DFT results

ScGeSbTe4 [R3m], neutral Te vacancy (next to 3 Sb and 3 Sc), 28-atom cell, from the pure elements; DFT (r2SCAN) (remark: doubtful: it includes the strain energy of another functional's geometry); formation enthalpy 2.78 eV
(100) Si2 Sn1 surface [I4/mmm], 6.7 Å thin film; DFT-PBE (remark: doubtful: it includes the strain energy of another functional's geometry); surface energy σ 0.22 J/m2